AlN(0001) with NH₃ adsorbed on a quarter of the first-layer Al atoms and NH₂ on all the others, Al atom (bonded to 3 Cl, and to 3 N of the surface) of intact adsorbed AlCl3, adsorbed at an areal density of 1.00/nm²
functional: r2SCAN+rVV10
remark: the slab has an unscreened polarization field
minimum Al–Cl bond length: 2.31 Å
longest Al-Cl bond distance: 2.32 Å
length of the Al-N bond to the substrate: 2.05 Å
vertical distance above the highest heavy atom of the adsorbate-free surface: 1.2 Å

clean Si(100)-p(2×2) with buckled dimers, Al atom (bonded to 3 Cl, and to Si of the surface) of intact adsorbed AlCl3, adsorbed at an areal density of 0.85/nm²
functional: r2SCAN+rVV10
minimum Al–Cl bond length: 2.09 Å
longest Al-Cl bond distance: 2.34 Å
length of the Al-Si bond to the substrate: 2.40 Å
vertical distance above the highest heavy atom of the adsorbate-free surface: 1.9 Å